Calculated properties

With SevenNet-l3i5 (machine-learned potential), we obtain for trigonal Hg2 Mg2 S3 Se1 (P3m1) a bulk modulus K of 48 GPa. Calculations on tetragonal sodium lanthanum titanate (P4/mmm) with DFT-PBEsol yield a bulk modulus K of 193 GPa. Calculations on tetragonal Ca1 O2 Ru1 S1 (P4/mmm) with MACE-MPA-0 (machine-learned potential) yield a bulk modulus K of 83 GPa. Calculations on tetragonal barium aluminum tantalate (P4/mmm) with DFT-PBEsol yield a bulk modulus K of 172 GPa. With MACE-MPA-0 (machine-learned potential), we obtain for monoclinic B4 Re1 Tc1 (C2/m) a bulk modulus K of 297 GPa. Calculations on rhombohedral Ga1 In1 Se3 (R32) with DFT-PBEsol yield a bulk modulus K of 68 GPa. With PBE+D3, we obtain for gray selenium (Se) a bulk modulus K of 20 GPa. Experimentally, it has a bulk modulus of 8.3 GPa (298 K). With DFT (r2SCAN), we obtain for zinc blende SiGe a bulk modulus K of 86 GPa. Calculations on monoclinic Ge4 Ni3 Pt1 (Pm) with PET-OMat-S (machine-learned potential) yield a bulk modulus K of 132 GPa. With DFT-PBE, we obtain for hexagonal Mo1 Si2 Ti1 (P-6m2) a bulk modulus K of 159 GPa. With PET-MAD-S 1.6 (machine-learned potential), we obtain for trigonal Mg2 P2 Sr1 (P-3m1) a bulk modulus K of 54 GPa. With MACE-MPA-0 (machine-learned potential), we obtain for monoclinic Ga2 O7 Si2 (C2/c) a bulk modulus K of 114 GPa.